Simulation summary

Formula & Space group & Case & Functional & Remark & Result \\
\hline
monoclinic BiTaS₄ & Cm, #8 & neutral V_Bi center, 36-atom cell & r²SCAN+D3(BJ) & - & density of states within about 0.4 eV of the Fermi level 0.217 states/eV per atom \\
trigonal SnGe₅Si₂ & P3m1, #156 & Sb_Sn center, 1 in 4 & GFN1-xTB (tight binding) & - & density of states within about 0.4 eV of the Fermi level 0.204 states/eV per atom \\
tetragonal TiNbCN & P4/mmm, #123 & Ta_Nb center, 1 in 8 & GGA-PBEsol & - & density of states within about 0.4 eV of the Fermi level 0.381 states/eV per atom \\
In5NAs4 & Cm & neutral As vacancy (site 3 of 4), 30-atom cell & GGA-PBE & - & density of states within about 0.4 eV of the Fermi level 0.158 states/eV per atom \\
orthorhombic Zr₈C₃N₅ & Cmm2, #35 & Nb_Zr center (site 2 of 4), 12.5% Nb & rSCAN & - & density of states within about 0.4 eV of the Fermi level 0.267 states/eV per atom \\
cubic CuNi₂O₄ & Fd3̄m, #227 & - & GGA-PBE & doubtful & density of states within about 0.4 eV of the Fermi level 0.546 states/eV per atom; spin polarisation near the Fermi level 59.55 % \\
PbGe3 & P-4m2 & - & GGA-PBEsol & - & density of states within about 0.4 eV of the Fermi level 0.136 states/eV per atom \\
W2Mo & P-3m1 & - & r²SCAN & - & density of states within about 0.4 eV of the Fermi level 0.478 states/eV per atom \\
cubic Ti₄Co₇Ge₆ & Im3̄m, #229 & neutral Ge_Co center (6-fold site), 34-atom cell & GGA-PBEsol & doubtful & density of states within about 0.4 eV of the Fermi level 0.828 states/eV per atom \\
rhombohedral TaNbCN & R3m, #160 & neutral Ta_Nb center, 28-atom cell & GGA-PBEsol & - & density of states within about 0.4 eV of the Fermi level 0.297 states/eV per atom \\
tetragonal Hf₂V₂GeSi & P4mm, #99 & Mo_V center, 1 in 8 & r²SCAN & - & density of states within about 0.4 eV of the Fermi level 0.396 states/eV per atom \\
WVS2Te2 & P-6m2 & Br substituting for Te, 1 in 8 & PBE+D3(BJ) & - & density of states within about 0.4 eV of the Fermi level 0.389 states/eV per atom; spin polarisation near the Fermi level -5.48 %; net spin moment of the cell 0.451 μB; largest spin moment on one atom 0.284 μB \\